Calculated properties

Task: estimate the r2SCAN result for Be2AlF7 [R-3] (temperature: 300, grain: 20).
Answer: r2SCAN-BTE phonon thermal conductivity at 300 K, maximised over all directions 6.19 W/m-K, lattice contribution to the thermal conductivity at 300 K (directional average, single isotope per element, r2SCAN + BTE) 5.51 W/m-K, four-phonon scattering fraction for heat-carrying modes at 300 K from the Boltzmann transport equation with r2SCAN 15.4 %, thermal-conductivity-weighted median phonon mean free path at 300 K from r2SCAN BTE calculations 5.3 nm, r2SCAN phonon thermal conductivity in the a direction at 300 K from Boltzmann transport theory 6.19 W/m-K and κL along b at 300 K (r2SCAN, phonon BTE) 6.19 W/m-K

Q: What does r2SCAN give for RbB2AsO6 [I-42d]?
A: The r2SCAN-BTE phonon thermal conductivity at 300 K, maximised over all directions is 1.91 W/m-K.

Task: estimate the r2SCAN result for GaV(BO₃)₂ [R3̄] (temperature: 300) (remark: without scattering by spins).
Answer: r2SCAN-BTE phonon thermal conductivity at 300 K, maximised over all directions 18.79 W/m-K, lattice contribution to the thermal conductivity at 300 K (directional average, single isotope per element, r2SCAN + BTE) 18.63 W/m-K, r2SCAN phonon thermal conductivity in the a direction at 300 K from Boltzmann transport theory 18.79 W/m-K, κL along b at 300 K (r2SCAN, phonon BTE) 18.79 W/m-K and c-axis phonon thermal conductivity κph at T = 300 K (Boltzmann transport equation, r²SCAN meta-GGA) 17.36 W/m-K

Task: estimate the r²SCAN+rVV10 result for GaAlGe4As2 [R3m] (temperature: 300).
Answer: r2SCAN-BTE phonon thermal conductivity at 300 K, maximised over all directions 40.75 W/m-K, lattice contribution to the thermal conductivity at 300 K (directional average, single isotope per element, r2SCAN + BTE) 38.74 W/m-K, four-phonon scattering fraction for heat-carrying modes at 300 K from the Boltzmann transport equation with r2SCAN 10.0 %, thermal-conductivity-weighted median phonon mean free path at 300 K from r2SCAN BTE calculations 203.9 nm, r2SCAN phonon thermal conductivity in the a direction at 300 K from Boltzmann transport theory 40.75 W/m-K and κL along b at 300 K (r2SCAN, phonon BTE) 40.75 W/m-K

Q: What does r2SCAN give for Be₂GeO₄ [I4̄] (temperature: 300)?
A: The r2SCAN-BTE phonon thermal conductivity at 300 K, maximised over all directions is 59.06 W/m-K, the lattice contribution to the thermal conductivity at 300 K (directional average, single isotope per element, r2SCAN + BTE) is 62.25 W/m-K, the four-phonon scattering fraction for heat-carrying modes at 300 K from the Boltzmann transport equation with r2SCAN is 1.0 %, the thermal-conductivity-weighted median phonon mean free path at 300 K from r2SCAN BTE calculations is 218.8 nm, the r2SCAN phonon thermal conductivity in the a direction at 300 K from Boltzmann transport theory is 59.06 W/m-K and the κL along b at 300 K (r2SCAN, phonon BTE) is 59.06 W/m-K.

Task: estimate the r2SCAN result for Ge₁₃Se₃ [Pmma] (temperature: 300) (remark: without scattering by electrons).
Answer: r2SCAN-BTE phonon thermal conductivity at 300 K, maximised over all directions 11.44 W/m-K, lattice contribution to the thermal conductivity at 300 K (directional average, single isotope per element, r2SCAN + BTE) 6.39 W/m-K, r2SCAN phonon thermal conductivity in the a direction at 300 K from Boltzmann transport theory 11.44 W/m-K, κL along b at 300 K (r2SCAN, phonon BTE) 4.32 W/m-K and c-axis phonon thermal conductivity κph at T = 300 K (Boltzmann transport equation, r²SCAN meta-GGA) 1.76 W/m-K

Task: estimate the r2SCAN result for ZnGa₂GeP₄ [I4̄2m] (temperature: 300, grain: 20).
Answer: r2SCAN-BTE phonon thermal conductivity at 300 K, maximised over all directions 57.16 W/m-K, lattice contribution to the thermal conductivity at 300 K (directional average, single isotope per element, r2SCAN + BTE) 61.15 W/m-K, four-phonon scattering fraction for heat-carrying modes at 300 K from the Boltzmann transport equation with r2SCAN 9.6 %, thermal-conductivity-weighted median phonon mean free path at 300 K from r2SCAN BTE calculations 601.5 nm, r2SCAN phonon thermal conductivity in the a direction at 300 K from Boltzmann transport theory 55.77 W/m-K and κL along b at 300 K (r2SCAN, phonon BTE) 55.77 W/m-K

Task: estimate the r2SCAN result for Os₈Ga₄Sn₃Ge₆ [C2/c] (temperature: 300).
Answer: r2SCAN-BTE phonon thermal conductivity at 300 K, maximised over all directions 0.94 W/m-K, lattice contribution to the thermal conductivity at 300 K (directional average, single isotope per element, r2SCAN + BTE) 0.88 W/m-K, four-phonon scattering fraction for heat-carrying modes at 300 K from the Boltzmann transport equation with r2SCAN 19.5 %, thermal-conductivity-weighted median phonon mean free path at 300 K from r2SCAN BTE calculations 3.4 nm, r2SCAN phonon thermal conductivity in the a direction at 300 K from Boltzmann transport theory 0.82 W/m-K and κL along b at 300 K (r2SCAN, phonon BTE) 0.94 W/m-K

Task: estimate the r²SCAN+rVV10 result for 2H-molybdenum diselenide.
Answer: r2SCAN-BTE phonon thermal conductivity at 300 K, maximised over all directions 49.07 W/m-K and relative increase in κph at T = 300 K with all elements monoisotopic (r²SCAN including dispersion forces) 8.4 %

Q: What does r2SCAN give for Cs2HgZn2GeTe6 [C2/c] (temperature: 300)?
A: The r2SCAN-BTE phonon thermal conductivity at 300 K, maximised over all directions is 0.38 W/m-K, the lattice contribution to the thermal conductivity at 300 K (directional average, single isotope per element, r2SCAN + BTE) is 0.32 W/m-K, the four-phonon scattering fraction for heat-carrying modes at 300 K from the Boltzmann transport equation with r2SCAN is 18.9 %, the thermal-conductivity-weighted median phonon mean free path at 300 K from r2SCAN BTE calculations is 20.0 nm, the r2SCAN phonon thermal conductivity in the a direction at 300 K from Boltzmann transport theory is 0.38 W/m-K and the κL along b at 300 K (r2SCAN, phonon BTE) is 0.36 W/m-K.

Task: estimate the r2SCAN result for GaAlO₃ [P6₃/mmc] (temperature: 300, grain: 20).
Answer: r2SCAN-BTE phonon thermal conductivity at 300 K, maximised over all directions 11.97 W/m-K, lattice contribution to the thermal conductivity at 300 K (directional average, single isotope per element, r2SCAN + BTE) 11.92 W/m-K, four-phonon scattering fraction for heat-carrying modes at 300 K from the Boltzmann transport equation with r2SCAN 3.9 %, thermal-conductivity-weighted median phonon mean free path at 300 K from r2SCAN BTE calculations 13.8 nm, r2SCAN phonon thermal conductivity in the a direction at 300 K from Boltzmann transport theory 11.81 W/m-K and κL along b at 300 K (r2SCAN, phonon BTE) 11.81 W/m-K

Task: estimate the r2SCAN result for YScTe2Se2 [P21/c] (temperature: 300).
Answer: r2SCAN-BTE phonon thermal conductivity at 300 K, maximised over all directions 1.33 W/m-K, lattice contribution to the thermal conductivity at 300 K (directional average, single isotope per element, r2SCAN + BTE) 1.04 W/m-K, four-phonon scattering fraction for heat-carrying modes at 300 K from the Boltzmann transport equation with r2SCAN 6.8 %, thermal-conductivity-weighted median phonon mean free path at 300 K from r2SCAN BTE calculations 15.6 nm, r2SCAN phonon thermal conductivity in the a direction at 300 K from Boltzmann transport theory 1.28 W/m-K and κL along b at 300 K (r2SCAN, phonon BTE) 0.71 W/m-K

Task: estimate the r2SCAN result for MgSc₆SiO₁₂ [R3̄] (temperature: 300).
Answer: r2SCAN-BTE phonon thermal conductivity at 300 K, maximised over all directions 16.93 W/m-K, lattice contribution to the thermal conductivity at 300 K (directional average, single isotope per element, r2SCAN + BTE) 16.85 W/m-K, four-phonon scattering fraction for heat-carrying modes at 300 K from the Boltzmann transport equation with r2SCAN 2.1 %, thermal-conductivity-weighted median phonon mean free path at 300 K from r2SCAN BTE calculations 60.5 nm, r2SCAN phonon thermal conductivity in the a direction at 300 K from Boltzmann transport theory 16.75 W/m-K and κL along b at 300 K (r2SCAN, phonon BTE) 16.75 W/m-K

Task: estimate the r2SCAN result for CaHfSi₂O₇ [C2].
Answer: r2SCAN-BTE phonon thermal conductivity at 300 K, maximised over all directions 3.93 W/m-K

Experimentally, ZnS (wurtzite, P63mc) has a thermal conductivity of 27 W/(m K) (in the basal plane).
Q: What does r²SCAN+rVV10 give for wurtzite zinc sulfide [P6₃mc] (temperature: 300)?
A: The r2SCAN-BTE phonon thermal conductivity at 300 K, maximised over all directions is 39.29 W/m-K, the lattice contribution to the thermal conductivity at 300 K (directional average, single isotope per element, r2SCAN + BTE) is 42.83 W/m-K, the four-phonon scattering fraction for heat-carrying modes at 300 K from the Boltzmann transport equation with r2SCAN is 22.8 %, the thermal-conductivity-weighted median phonon mean free path at 300 K from r2SCAN BTE calculations is 360.9 nm, the r2SCAN phonon thermal conductivity in the a direction at 300 K from Boltzmann transport theory is 38.17 W/m-K and the κL along b at 300 K (r2SCAN, phonon BTE) is 38.17 W/m-K.

Task: estimate the r²SCAN+rVV10 result for ScSiSe3 [P-31m] (temperature: 300).
Answer: r2SCAN-BTE phonon thermal conductivity at 300 K, maximised over all directions 10.78 W/m-K, lattice contribution to the thermal conductivity at 300 K (directional average, single isotope per element, r2SCAN + BTE) 8.00 W/m-K, four-phonon scattering fraction for heat-carrying modes at 300 K from the Boltzmann transport equation with r2SCAN 5.0 %, thermal-conductivity-weighted median phonon mean free path at 300 K from r2SCAN BTE calculations 78.7 nm, r2SCAN phonon thermal conductivity in the a direction at 300 K from Boltzmann transport theory 10.78 W/m-K and κL along b at 300 K (r2SCAN, phonon BTE) 10.78 W/m-K

Q: What does r2SCAN give for RbNaCaI₃Br [Pnma] (temperature: 300)?
A: The r2SCAN-BTE phonon thermal conductivity at 300 K, maximised over all directions is 0.63 W/m-K, the lattice contribution to the thermal conductivity at 300 K (directional average, single isotope per element, r2SCAN + BTE) is 0.38 W/m-K, the four-phonon scattering fraction for heat-carrying modes at 300 K from the Boltzmann transport equation with r2SCAN is 23.0 %, the thermal-conductivity-weighted median phonon mean free path at 300 K from r2SCAN BTE calculations is 4.4 nm, the r2SCAN phonon thermal conductivity in the a direction at 300 K from Boltzmann transport theory is 0.30 W/m-K and the κL along b at 300 K (r2SCAN, phonon BTE) is 0.63 W/m-K.

Task: estimate the r2SCAN result for ZnBeSe₂ [I4̄2d] (temperature: 300).
Answer: r2SCAN-BTE phonon thermal conductivity at 300 K, maximised over all directions 18.15 W/m-K, lattice contribution to the thermal conductivity at 300 K (directional average, single isotope per element, r2SCAN + BTE) 19.18 W/m-K, four-phonon scattering fraction for heat-carrying modes at 300 K from the Boltzmann transport equation with r2SCAN 8.0 %, thermal-conductivity-weighted median phonon mean free path at 300 K from r2SCAN BTE calculations 172.5 nm, r2SCAN phonon thermal conductivity in the a direction at 300 K from Boltzmann transport theory 17.78 W/m-K and κL along b at 300 K (r2SCAN, phonon BTE) 17.78 W/m-K

Task: estimate the r2SCAN result for Li6Hf2Zr5TiNi8In6Pb2 [Cm] (temperature: 300).
Answer: r2SCAN-BTE phonon thermal conductivity at 300 K, maximised over all directions 5.07 W/m-K, lattice contribution to the thermal conductivity at 300 K (directional average, single isotope per element, r2SCAN + BTE) 4.23 W/m-K, four-phonon scattering fraction for heat-carrying modes at 300 K from the Boltzmann transport equation with r2SCAN 3.0 %, thermal-conductivity-weighted median phonon mean free path at 300 K from r2SCAN BTE calculations 81.6 nm, r2SCAN phonon thermal conductivity in the a direction at 300 K from Boltzmann transport theory 3.92 W/m-K and κL along b at 300 K (r2SCAN, phonon BTE) 5.07 W/m-K

Task: estimate the r2SCAN result for Ag₂MgGeSe₄ [I4̄2m] (temperature: 300).
Answer: r2SCAN-BTE phonon thermal conductivity at 300 K, maximised over all directions 0.84 W/m-K, lattice contribution to the thermal conductivity at 300 K (directional average, single isotope per element, r2SCAN + BTE) 0.76 W/m-K, four-phonon scattering fraction for heat-carrying modes at 300 K from the Boltzmann transport equation with r2SCAN 29.1 %, thermal-conductivity-weighted median phonon mean free path at 300 K from r2SCAN BTE calculations 5.4 nm, r2SCAN phonon thermal conductivity in the a direction at 300 K from Boltzmann transport theory 0.84 W/m-K and κL along b at 300 K (r2SCAN, phonon BTE) 0.84 W/m-K

Task: estimate the r²SCAN+rVV10 result for lepidocrocite-type vanadium oxyhydroxide [Cmc2₁] (temperature: 300) (remark: without scattering by spins).
Answer: r2SCAN-BTE phonon thermal conductivity at 300 K, maximised over all directions 27.47 W/m-K, lattice contribution to the thermal conductivity at 300 K (directional average, single isotope per element, r2SCAN + BTE) 19.76 W/m-K, r2SCAN phonon thermal conductivity in the a direction at 300 K from Boltzmann transport theory 27.47 W/m-K, κL along b at 300 K (r2SCAN, phonon BTE) 5.51 W/m-K and c-axis phonon thermal conductivity κph at T = 300 K (Boltzmann transport equation, r²SCAN meta-GGA) 26.22 W/m-K

Q: What does r²SCAN+rVV10 give for stannite Cu₂CdSiTe₄?
A: The r2SCAN-BTE phonon thermal conductivity at 300 K, maximised over all directions is 5.43 W/m-K.

Task: estimate the r²SCAN+rVV10 result for RuSiSe [Pmn2₁] (temperature: 300, grain: 20).
Answer: r2SCAN-BTE phonon thermal conductivity at 300 K, maximised over all directions 27.87 W/m-K, lattice contribution to the thermal conductivity at 300 K (directional average, single isotope per element, r2SCAN + BTE) 28.72 W/m-K, four-phonon scattering fraction for heat-carrying modes at 300 K from the Boltzmann transport equation with r2SCAN 2.3 %, thermal-conductivity-weighted median phonon mean free path at 300 K from r2SCAN BTE calculations 66.3 nm, r2SCAN phonon thermal conductivity in the a direction at 300 K from Boltzmann transport theory 27.87 W/m-K and κL along b at 300 K (r2SCAN, phonon BTE) 23.98 W/m-K

Task: estimate the r2SCAN result for LiGaGe₂N₄ [I4̄2m] (temperature: 300).
Answer: r2SCAN-BTE phonon thermal conductivity at 300 K, maximised over all directions 78.33 W/m-K, lattice contribution to the thermal conductivity at 300 K (directional average, single isotope per element, r2SCAN + BTE) 87.83 W/m-K, four-phonon scattering fraction for heat-carrying modes at 300 K from the Boltzmann transport equation with r2SCAN 1.6 %, thermal-conductivity-weighted median phonon mean free path at 300 K from r2SCAN BTE calculations 234.5 nm, r2SCAN phonon thermal conductivity in the a direction at 300 K from Boltzmann transport theory 78.33 W/m-K and κL along b at 300 K (r2SCAN, phonon BTE) 78.33 W/m-K